Simulation summary

| Formula | Case | Functional | Remark | Result |
|---|---|---|---|---|
| NH3-assisted H2O2 oxidation of the Si–H bond in Si(SiH3)2(OH)-H in water (Si cluster model) | stepwise oxidation mechanism, with 3 additional explicit waters, etchant as a preformed complex at 1 M | ωB97M-V/C-PCM//B3LYP-D4 | this method missed its lab check; the change with temperature is unreliable | log10 of the reaction rate per bond in 1/s from the Eyring equation at 80 °C with the preassociated etchant complex at 1 M -4.1 |
| reaction Al(CH3)3* → Al(CH3)2* + CH3* on Al-terminated RuAl(100) precovered with 1.9 tmm per nm² | 1.07 nm² cell, tmm: trimethylenemethane | harmonic transition-state theory on rev-vdW-DF2 | this method missed its lab check on clean surfaces' barriers | base-10 logarithm of the per-site reverse rate constant in s⁻¹ at 300 °C and unit coverages 5.3 |
| short-circuited Mo(110)/Pca2_1-Hf0.5Zr0.5O2(001)/Mo(110) heterostructure | 8 cation planes thick, ordered alloy, bcc Mo strained to fit the film, abrupt single-domain model, polarization counted from cubic fluorite, with W in place of all the outermost cations and 1 O added for each outermost cation at its top interface, polarized away from the top interface | TASK on r2SCAN+rVV10 geometries | not checked against measurements; the film became distorted at an interface | change in the top electron barrier on going from the stoichiometric to the off-stoichiometric interface 0.98 eV |
| ferroelectric t-PbZr0.5Ti0.5O3(001) (P4mm) between (001)-oriented gold plates with no voltage across them | 16 cation planes thick, ending in (Zr,Ti)O2 below and PbO above, ordered alloy, fcc Au strained to fit the film, abrupt single-domain model, at the top electrode | RPBE on r2SCAN+rVV10 geometries | the same calculation in r2SCAN+rVV10 missed its lab check; sensitive to the k-mesh; includes any change in the interface's bonding | Φn(P away from electrode) − Φn(P toward electrode) 1.39 eV |
| diffusion of the pair of substitutional W and a vacancy on Al sites along the Σ3 (111)[1-10] symmetric tilt grain boundary in CsCl-type IrAl | - | RPBE | not checked against measurements | defect segregation energy, E_seg, from the IrAl bulk to the boundary (negative for attraction) -0.69 eV |
| gas-phase dissociation Sc(NH2)(OiPr)2 → Sc(NH2)(OiPr) + OiPr | - | PBE0-D3(BJ)//ωB97X-D3(BJ) | not checked against measurements | BDE at 0 K 4.88 eV |
| reaction Ru(chd)(CO)3(g) + 1/3 O3(g) → Ru(s) + C6H6(g) + 3 CO(g) + H2O(g) | chd: 1,3-cyclohexadiene | CCSD(T) with measured sublimation enthalpies | - | reaction enthalpy ΔH at T = 298 K -1.46 eV |
| short-circuited Pt(111)/Hf0.5Zr0.5O2(111)/Pt(111) capacitor with the film in the ferroelectric Pca2_1 phase | 6 cation planes thick, ordered alloy, fcc Pt strained to fit the film, abrupt single-domain model, polarization counted from cubic fluorite, polarized from bottom to top, with one O vacancy just above cation plane 4 from the bottom (by its place in the cubic fluorite), on a site that is fourfold in the bulk, one per 45 Å², neutral cell | LDA on r2SCAN+rVV10 geometries | not checked against measurements; an electrode reconstructed; includes a change in the film far from the defect | energy of vacancy formation (uncorrected, O2 reservoir at 0 K) 6.17 eV |
| amorphous multicomponent oxide with In, Ga and Zn cations in a mole ratio of 1:4:1 | Zn atom (neighbours O at 1.96, 2.04, 2.04, 2.07 and 2.25 Å; nearest metal Ga at 3.03 Å; 3.2 Å from the defect) at an O vacancy (charge +2; the missing O was bonded to 1 In, 2 Ga and 1 Zn; nearest metals In at 2.4 Å, Ga at 2.5 Å, Zn at 2.7 Å, Ga at 2.8 Å and Zn at 3.2 Å) | r2SCAN ΔSCF | not checked against measurements; a learned potential made the glass; includes a lasting rearrangement of the glass; without the cell's charged background, about 0.2 eV higher per unit of positive charge | XPS chemical shift ΔEb of the Zn 2p level relative to its mean in the defect-free film -0.22 eV |
| β-Si3N4(0001) carrying 6.0 nm⁻² NH2 and 6.0 nm⁻² NH, NH2-to-Cl exchanged at 6.0 nm⁻² | one impact of a neutral 50 eV Ar atom, 0° incidence, line of flight 0.08 Å from H located 0.7 Å above the top and 0.49 Å from N located 0.1 Å under the top, surface temperature 0 K | r2SCAN molecular dynamics | one trajectory, not a mean | maximum depth d_max of Ar below the topmost host atom (negative above it) 1.09 Å; r_min(projectile–Cl) over the trajectory 2.21 Å; r_min(projectile–H) over the trajectory 1.27 Å; r_min(projectile–N) over the trajectory 1.60 Å; r_min(projectile–Si) over the trajectory 1.97 Å; maximum E_recoil over all Si atoms of the slab 2.49 eV |
| amorphous Ga-Zn oxide (Ga:Zn = 5:1) | O atom (neighbours Ga at 1.87 Å (which has 4 O), Ga at 1.87 Å (4 O), Zn at 1.97 Å (4 O); 2.53 Å from the defect) at an O vacancy (charge 0; the missing O was bonded to 2 Ga and 1 Zn; nearest metals Ga at 1.4 Å, Ga at 1.6 Å, Zn at 2.3 Å, Ga at 2.8 Å and Ga at 3.2 Å) | r2SCAN ΔSCF | not checked against measurements; a learned potential made the glass | XPS chemical shift ΔEb of the O 1s level relative to its mean in the defect-free film 0.38 eV |
| amorphous indium gallium oxide with an atomic In:Ga ratio of 1:1 | O atom (bonded to 3 In; 3.24 Å from the defect) at an O vacancy (charge 0; the missing O was bonded to 3 In and 1 Ga; nearest metals In at 1.6 Å, In at 2.0 Å, Ga at 2.4 Å, In at 2.4 Å and In at 3.7 Å) | LAK on r2SCAN geometries | such values missed their lab check; a learned potential made the glass | ¹⁷O quadrupole coupling C_Q (eQV_zz/h) 4.79 MHz |
| bixbyite Y2O3 | Ni atom occupying an Y lattice site (Ni_Y), at the Y site with 6 O neighbors (average distance 2.28 Å), spin moment 1 μB in the +2 charge state and 0 μB in the +1 charge state, with the +2 charge state in a metastable structure | HISS | the same atoms are lower as another defect; such values missed their lab check | vertical photoluminescence energy for electron capture at charge +2 4.45 eV |
| amorphous multicomponent oxide with In, Ga and Zn cations in a mole ratio of 1:1:2 | O atom (neighbours Ga at 1.86 Å (which has 4 O), Zn at 1.95 Å (4 O), Zn at 1.97 Å (4 O), Zn at 2.00 Å (4 O)), sample 7, generated by quenching, no defect introduced | DFT-r2SCAN | not checked against measurements; a learned potential made the glass | ΔEB(O 1s, initial state) with respect to the pristine-film O average 0.20 eV |
| diamond (C) | Ge on a lattice site complexed with Be on a lattice site (Ge_C–Be_C), lowest-energy configuration for each charge state | DFT-r2SCAN | - | P_min (q = -1, EF at VBM), lowest principal value of the elastic dipole tensor Pij (P > 0 for expansion) 24.0 eV; middle eigenvalue of the elastic dipole tensor, charge state -1, EF at the valence band maximum (positive for lattice expansion) 44.4 eV; largest eigenvalue of the defect force-dipole tensor at charge -1, with the Fermi level at the valence band edge (positive when the defect expands the lattice) 44.4 eV |
| amorphous indium zinc oxide with an atomic In:Zn ratio of 1:1 | In atom (bonded to 5 O; to 6 O without the defect; 2.83 Å from the defect) at an O vacancy with one H 2.0 Å away (charge -1; as H on metal; the missing O was bonded to 3 In and 1 Zn; the metals nearest to the vacant site are Zn at 1.5 Å, In at 2.0 Å, In at 2.3 Å, In at 2.8 Å and In at 3.0 Å) | LAK on r2SCAN geometries | such values missed their lab check, which had only other elements; a learned potential made the glass; it may ionize in a larger cell; metals trap two of the electrons, and in HSE06 such forms are almost never as stable as charge +1 | C_Q (e²qQ/h) of ¹¹⁵In 178 MHz |